Computed values

Q: What does AM05 give for VPd2Al intermetallic in Fm-3m (remark: not the ground state)?
A: The N(E) within ~0.2 eV of EF is 1.247 states/eV per atom, the ⟨vF⟩ is 2.196 10⁵ m/s, the near-EF spin polarization is 49.46 %, the c11 is 175.0 GPa, the c12 is 177.5 GPa and the c44 is 95.59 GPa.

Task: estimate the MACE-MPA-0 (machine-learned potential) result for the iron gold fluoride FeAuF6 in R-3 (-1.6% biaxial strain in the (10-10) plane) (remark: without LO-TO splitting).
Answer: highest-frequency Γ mode without LO–TO splitting 619 cm⁻¹

Q: What does rVV10 give for the indium gallium sulfide InGaS2 in R3m (-1% uniaxial strain along [0001]) (remark: without LO-TO splitting)?
A: The highest-frequency Γ mode without LO–TO splitting is 316 cm⁻¹.

Q: What does AM05 give for Cs3Rb3H3Br2Cl in Cm?
A: The CBM effective mass is 0.48 m0.

Q: What does HSE give for AlIn3S2Se4 in Cm?
A: The minimum optical phonon frequency ω_min at the Γ point (imaginary modes negative) is 40.99 cm⁻¹.

Task: estimate the PET-MAD-S 1.6 (machine-learned potential) result for MgSe in P42/mnm (+2.25% shear strain between [001] and [110]).
Answer: strain energy Es 0.655 meV atom⁻¹ and shear stress σs 0.328 GPa

Task: estimate the HSE06+D3 result for hafnium trisulphide in P2_1/m (+3.6% shear strain between [100] and [010]).
Answer: average distance from each atom to its closest neighbor 2.312 angstrom, minimum distance from S to its nearest neighbors 2.056 angstrom and longest S–X distance (X = first-shell neighbor) 2.696 angstrom

Task: estimate the GGA-PBEsol result for the tin germanide SnGe7 in Pmm2.
Answer: N(E) within ~0.2 eV of EF 0.042 states/eV per atom